Computed values

1. amorphous InGaZnO4 cooled from the melt at 270 K/ps, In atom (bonded to 5 O; 2.92 Å from the defect) at an O vacancy (charge +2; the missing O was bonded to 2 In and 1 Ga; nearest metals In at 2.6 Å, In at 2.6 Å, Zn at 2.8 Å, In at 2.9 Å and Ga at 3.1 Å): DFT (r2SCAN) (remark: such values missed their lab check, which had only other elements; a learned potential made the glass) quadrupole coupling C_Q of ¹¹⁵In 459 MHz, field-gradient asymmetry η 0.80
2. In-Ga-O in the amorphous phase (In:Ga at. ratio 3:1), In atom (bonded to 6 O; 3.93 Å from the defect) at an O vacancy (charge 0; the missing O was bonded to 2 In and 1 Ga; nearest metals Ga at 1.6 Å, In at 2.0 Å, In at 2.2 Å, Ga at 3.0 Å and In at 3.5 Å): LAK on r²SCAN geometries (remark: such values missed their lab check, which had only other elements; a learned potential made the glass) quadrupole coupling C_Q of ¹¹⁵In 274 MHz